| Crystal | System | Functional | Remark | Result |
|---|---|---|---|---|
| third oxidation transition state of the Al-N bond in the AlN model cluster Al(OH)2(H2O)-NH2 with aqueous Br2 | 3 further explicit waters, etchant at 1 mol/L, multistep oxidation; at this point: Al-N breaks | B3LYP-D4/C-PCM | a structure keeps a stray imaginary mode | Al(central)–N(leaving) bond length 3.113 Å; magnitude of the imaginary wavenumber 93 cm^-1 |
| product complex of the gas-phase ligand exchange Co(Me-amd)2 + Al(CH3)3 → Co(Me-amd)(CH3) + Al(Me-amd)(CH3)2 | quartet; Me-amd: N,N'-dimethylacetamidinate | ωB97X-D3(BJ) | - | d(Al–N) for the bond formed by the reaction 1.96 Å; MBO of the Al–N bond that forms in the reaction 0.55 |